Simulation summary

## Ti3Zn2N in P4132, (001) surface, 8.4 Å film
DFT-LDA results
WF: 3.79 eV

## Ba2CuAsO in P21/m, #11
r2SCAN meta-GGA results
average volume per atom: 24.6 A^3/atom

## yttrium palladium telluride YPd5Te in P4/mmm, #123
HSEsol results
density of states within about 0.4 eV of the Fermi energy: 0.271 states/eV per atom

## ScSb5Se3Te6 in P1, neutral Te vacancy (site 1 of 6), 30-atom cell
r2SCAN+D3(BJ) results
average nearest-neighbor outward relaxation at the defect site: -0.198 Å
maximum host-atom displacement Δr_max: 0.552 Å

## copper germanide Cu5Ge in C2/m, #12, (1 0 0)-oriented surface, 3.8 Å thick
DFT (PBEsol) results
density of states within about 0.2 eV of the Fermi energy: 0.379 states/eV per atom

## KAg2PSe4 in I-42m, (100) surface, 13.7 Å film
HSE06 hybrid DFT results
computed minimum direct band gap: 1.807 eV

## europium copper gold germanide Eu2Cu3AuGe4 in C222, #21
DFT (PBEsol) results
density: 9.156 g cm⁻³
nearest-neighbor distance averaged over all atoms: 2.577 Å
lattice constant a: 5.899 Å
lattice parameter b: 10.24 Å
cell length c: 5.894 Å
average distance d_avg from Cu to the 4 nearest atoms: 2.448 Å

## Y4In3GaAl8 in I4/mmm
DFT (PBEsol) results
formation enthalpy: -0.44 eV/atom